Computed values

δ′-NbN (space group P63/mmc, #194); PBEsol; D(E) averaged from about 0.4 eV below to about 0.4 eV above E_F: 0.310 states/eV per atom
orthorhombic Sr2Cu (space group Pnma, #62), lanthanum incorporated on the strontium sublattice (site 1 of 2), 1 in 16; r2SCAN; D(E) averaged from about 0.4 eV below to about 0.4 eV above E_F: 0.868 states/eV per atom
MAX-phase Ti2GaC, ruthenium incorporated on the titanium sublattice, 1 in 16; r2SCAN+SOC; D(E) averaged from about 0.4 eV below to about 0.4 eV above E_F: 0.420 states/eV per atom
Nb3Rh (space group Pm-3n), W substituting for Nb, 8.33% W; HSE06; D(E) averaged from about 0.4 eV below to about 0.4 eV above E_F: 0.587 states/eV per atom
hexagonal VSe2 (space group P63/mmc, #194), antimony incorporated on the selenium sublattice (site 1 of 2), 12.5% Sb; mBEEF; D(E) averaged from about 0.4 eV below to about 0.4 eV above E_F: 0.372 states/eV per atom; spin polarization P close to the Fermi level: 67.25 %; net spin magnetic moment per cell: 4.752 μB; maximum local spin moment: 1.808 μB
WC-type HfS (space group P-6m2, #187), selenium incorporated on the sulfur sublattice, 1 in 18; r2SCAN+SOC; D(E) averaged from about 0.4 eV below to about 0.4 eV above E_F: 0.095 states/eV per atom
orthorhombic Mn2V2Cr3Ru (space group Pmmm, #47); PBEsol+SOC (remark: doubtful); D(E) averaged from about 0.4 eV below to about 0.4 eV above E_F: 0.933 states/eV per atom; maximum local spin moment: 2.267 μB; max. abs. orbital moment on a single atom: 0.024 μB
In7AsSb6 (space group R3m), neutral Sb vacancy (site 4 of 6), 42-atom cell; r2SCAN; D(E) averaged from about 0.4 eV below to about 0.4 eV above E_F: 0.125 states/eV per atom
rhombohedral Ca3LaNi8 (space group R3m, #160), neutral nickel monovacancy (site 2 of 4), 36-atom cell; LDA; D(E) averaged from about 0.4 eV below to about 0.4 eV above E_F: 0.788 states/eV per atom
tetragonal TaNb5Ir2 (space group P-4m2, #115), neutral niobium on the iridium site, 32-atom cell; r2SCAN; D(E) averaged from about 0.4 eV below to about 0.4 eV above E_F: 0.664 states/eV per atom
rhombohedral PtCu3Al3 (space group R3m, #160), neutral platinum on the aluminum site (next to 6 Al and 6 Cu), 28-atom cell; HSE06; D(E) averaged from about 0.4 eV below to about 0.4 eV above E_F: 0.286 states/eV per atom
D019 Mg3Y (space group P63/mmc), neutral H interstitial, 24-atom cell; v2-sregTM; D(E) averaged from about 0.4 eV below to about 0.4 eV above E_F: 0.685 states/eV per atom
monoclinic CaMg5La2 (space group C2/m, #12), neutral lanthanum monovacancy, 32-atom cell; rMS-RPBEl; D(E) averaged from about 0.4 eV below to about 0.4 eV above E_F: 0.839 states/eV per atom
tetragonal La4InTe3 (space group I4/mmm, #139), gallium incorporated on the indium sublattice, 1 in 4; HISS; D(E) averaged from about 0.4 eV below to about 0.4 eV above E_F: 0.314 states/eV per atom
hexagonal Pt2Sn3 (space group P63/mmc, #194), rhenium incorporated on the tin sublattice (6-fold site), 16.7% Re; LDA; D(E) averaged from about 0.4 eV below to about 0.4 eV above E_F: 0.470 states/eV per atom; spin polarization P close to the Fermi level: -0.24 %; net spin magnetic moment per cell: 1.398 μB; maximum local spin moment: 1.083 μB
tetragonal Mn4Co5Pd (space group P4/mmm, #123); PBEsol; D(E) averaged from about 0.4 eV below to about 0.4 eV above E_F: 1.083 states/eV per atom; spin polarization P close to the Fermi level: 34.78 %; maximum local spin moment: 2.698 μB
monoclinic BaGaP2O8 (space group C2/m, #12); N12; D(E) averaged from about 0.4 eV below to about 0.4 eV above E_F: 0.731 states/eV per atom
monoclinic Ca3MgPd8 (space group Cm, #8), neutral magnesium on the palladium site (site 3 of 4), 36-atom cell; HSE06; D(E) averaged from about 0.4 eV below to about 0.4 eV above E_F: 0.320 states/eV per atom
tetragonal YW4O12 (space group I4/mmm, #139), neutral hydrogen at an interstitial site, 34-atom cell; HSE06 (remark: doubtful: a missing or small moment may come from starting with too little spin, or none); D(E) averaged from about 0.4 eV below to about 0.4 eV above E_F: 0.225 states/eV per atom
monoclinic ZnSbN (space group Cm, #8); HSE06+D3(BJ) (remark: doubtful: the average over energy may be far from the value at the Fermi level itself, and can even change the other way); D(E) averaged from about 0.4 eV below to about 0.4 eV above E_F: 0.161 states/eV per atom
trigonal Hf2Zr3N4 (space group P-3m1, #164); PBEsol; D(E) averaged from about 0.4 eV below to about 0.4 eV above E_F: 0.471 states/eV per atom
B2 NiAl, molybdenum incorporated on the aluminum sublattice, 1 in 16; r2SCAN; D(E) averaged from about 0.4 eV below to about 0.4 eV above E_F: 0.518 states/eV per atom
monoclinic Ba2Ir2BSn2 (space group C2/m, #12); PBEsol; D(E) averaged from about 0.4 eV below to about 0.4 eV above E_F: 0.433 states/eV per atom
tetragonal Ca2Cu4GaSi3 (space group P-4m2, #115), neutral copper monovacancy (site 3 of 3), 30-atom cell; PBEsol; D(E) averaged from about 0.4 eV below to about 0.4 eV above E_F: 0.395 states/eV per atom